First-principles data

[LDA] diantimony trisulfide in Pnma, two-dimensional (2D) nanosheet, 3L: EA = 4.51 eV
[PET-OMAD-S (machine-learned potential)] ZrO2 in Pca21, (100) surface, 13.3 Å film (remark: doubtful): specific surface energy = 1.37 J m⁻²; vs experimental value: ZrO2 (monoclinic, P21/c): mean surface energy = 1.9 J/m² (surface enthalpy, derived from experimental data)